First-principles data

| Compound | Symmetry | Theory | Result |
|---|---|---|---|
| YTiIr2Ga | I-4m2 | r2SCAN | formation energy -0.89 eV per atom |
| YZn<sub>3</sub> | #63 | r2SCAN | unscreened plasma energy of free electrons 4.27 eV; least unscreened plasma energy over polarisations 3.90 eV; lowest plasmon 13.10 eV; plasmonic quality −ε1/ε2 at 633 nm 0.06; sunlight absorbed by an opaque piece 40 %; daylight through a 10 nm film 23 % |